Calculated properties

Within GGA-PBE, Nd2Tl (P63/mmc) (remark: 4f moments left out) is found to have a net magnetic moment of 0.26 μB per atom.
Cs3Zr2I9 (P63/mmc) was studied in r2SCAN+rVV10, where its net magnetic moment equals 0.00 μB per atom.